Simulation summary

We ran r2SCAN on Co at the Σ7 (321)[-111] symmetric tilt grain boundary in bcc W (substituting for W 3.0 Å from the boundary plane, one solute atom per 0.94 nm²) (remark: this method missed its lab check) and found that its segregation energy from a substitutional site in bulk W (negative if bound) is -0.22 eV.